Compound & Space group & System & Theory & Remark & Result & measured \\
\hline
Mg$_{2}$CdZn$_{3}$O$_{6}$ & P3m1 & P$_{O}$ (site 5 of 6), 1 out of 18 & PBE & doubtful: the moment doesn't fit the electron count, so bands are partly filled on this k-mesh & calculated ε(lowest unoccupied) − ε(highest occupied) 0.000 eV & - \\
3R-tungsten disulfide & R3m & two-dimensional structure, 2-layer & optB88-vdW & - & calculated E$_{g}$^dir 1.853 eV & bulk WS2 (3R, R3m): smallest direct gap 2.06 eV (77 K, A exciton transition energy, exciton binding not added) \\
TlGaSeTe & P-6m2 & Cd substituting for Ga, 1 in 8 & revPBE+D3(BJ) & doubtful & total magnetic moment per cell 0.000 μ_B; maximum atom-resolved spin moment 0.000 μ_B & - \\
Al5P4As & R3m & (11-20) surface, 5.9 Å film & LDA & - & calculated VBM–CBM gap 0.31 eV & - \\
orthorhombic platinum silicide & - & Pd$_{Pt}$, 25% Pd doping, -2% biaxial strain in the (001) plane & PBEsol & - & D(E) averaged from about 0.4 eV below to about 0.4 eV above E$_{F}$ 0.258 states/eV per atom & - \\
TiPtSi & F$\bar{4}$3m & Ni$_{Pt}$, 1 out of 8 & PBE & - & lattice parameter a 5.860 angstrom; ⟨d$_{NN}$⟩ (dopant site, 8-fold coordination) 2.464 angstrom; per-atom volume change ΔV/V$_{0}$ -1.845 % & - \\
CdAl4 & R-3m & neutral Al vacancy (next to 9 Al and 3 Cd), 35-atom cell, Cd-rich & optB88-vdW & doubtful: it includes the strain energy of another functional's geometry & defect formation enthalpy ΔH$_{f}$ 0.18 eV & - \\
epsilon-Ag3Sn & Pmmn & (100) surface, 4.8 Å film & PBEsol & - & work function φ 4.43 eV & - \\
GeSi5N8 & R-3m & neutral N vacancy (next to 4 Si), 28-atom cell & PBE & doubtful: the moment doesn't fit the electron count, so bands are partly filled on this k-mesh & total magnetic moment per cell 0.616 μ_B; maximum atom-resolved spin moment 0.114 μ_B & - \\
Hf2SSeTe2 & P3m1 & sulfur-site chlorine, substitution level 1/4 & optB88-vdW & doubtful: it includes the strain energy of another functional's geometry & substitutional energy -0.10 eV & - \\
Sb$_{2}$SSeI$_{2}$ & P2$_{1}$/m & Se$_{S}^{×}$, 24-atom supercell, referenced to the pure elements & r2SCAN+D3(BJ)+SOC & doubtful: it includes the strain energy of another functional's geometry & defect formation enthalpy ΔH$_{f}$ 0.21 eV & - \\
Mg3Al2Si3N8 & Pm & - & SevenNet-l3i5 (machine-learned potential) & - & Hill-averaged shear modulus G$_{H}$ 93.57 GPa; Young's modulus E in the Hill approximation 237.3 GPa; ω$_{max}$(Γ) of the simulation cell 1015 cm^-1 & - \\